Computed values

crystal & theory & remark & result \\
\hline
InGaP (In content 50%)/AlGaAs (Al content 6.25%) interface grown on GaAs(001) & HSE06 + SOC & - & conduction band lineup (Al$_{0.0625}$Ga$_{0.9375}$As measured from In$_{0.5}$Ga$_{0.5}$P) -0.136 eV; valence band lineup (In$_{0.5}$Ga$_{0.5}$P measured from Al$_{0.0625}$Ga$_{0.9375}$As) -0.430 eV; theoretical bandgap of In$_{0.5}$Ga$_{0.5}$P 1.940 eV; theoretical bandgap of Al$_{0.0625}$Ga$_{0.9375}$As 1.373 eV \\
F-43m GaAs(100) on I-42d ZnSnAs2(100), fit 3 & HSE & not checked against measurements & valence band lineup (GaAs measured from ZnSnAs$_2$) -0.21 eV; conduction band lineup (GaAs measured from ZnSnAs$_2$) 0.46 eV \\